First-principles data

Formula	System	Functional	Remark	Result
(101)-oriented α-cristobalite SiO2 with surface Si–H species at an areal density of 4.9 nm⁻²	reaction Si-H* + RuO4 → Si-(RuO4·H)*, 1.63 nm² periodic slab model	ωB97M-V//r2SCAN+rVV10	r2SCAN+rVV10 missed its lab check on barriers; a lower, reacted state exists	energy barrier with respect to the adsorbed state 0.56 eV
hydroxylated monoclinic HfO2(-111) slab with a terminal OH density of 2.3 nm⁻² and a bridging OH density of 2.3 nm⁻²	reaction O-H* + HfCp(NMe2)3 → O-Hf(NMe2)3* + CpH (HfCp(NMe2)3 = (cyclopentadienyl)tris(dimethylamido)hafnium), 1.31 nm² periodic slab model	optB88-vdW//r2SCAN+rVV10	r2SCAN+rVV10 missed its lab check on barriers; a lower path may exist	energy barrier with respect to the adsorbed state 0.97 eV; transition-state level, with the zero of energy at the separated reactants -0.43 eV
pristine (100) surface of TiN	reaction [C4H6O2]H* + RuO4 → [C4H6O2]ORuO2(OH)* at a full inhibitor layer of butanoic acid (bound by nPrCOOH → C4H7O2* + ½ H2; 5.6 per nm²), 1.78 nm² periodic slab model	optB88-vdW//r2SCAN+rVV10	not checked against measurements; an unconfirmed saddle; the adsorbed precursor is ionized, so this holds only at about one per cell	energy barrier with respect to the adsorbed state 1.48 eV